iron(II,III) oxide in Pmma, element: Fe / PBEsol+U+V / mean U_LR 6.40 eV / mean extended Hubbard parameter V for metal–ligand pairs (linear response) 0.98 eV / PBEsol+U+V d-orbital weight at the VBM 25 %
CuNi₄O₅ in C2/m, element: Ni / PBEsol+U+V / mean U_LR 7.70 eV / mean extended Hubbard parameter V for metal–ligand pairs (linear response) 0.77 eV / PBEsol+U+V d-orbital weight at the VBM 14 %
CrMoO₄ in I4₁md, element: Cr / PBEsol+U+V / mean U_LR 7.00 eV / mean extended Hubbard parameter V for metal–ligand pairs (linear response) 1.35 eV / PBEsol+U+V d-orbital weight at the VBM 48 %
NaCuNiF₆ in Pc, element: Ni / PBEsol+U+V / mean U_LR 9.56 eV / mean extended Hubbard parameter V for metal–ligand pairs (linear response) 1.46 eV / PBEsol+U+V d-orbital weight at the VBM 7 %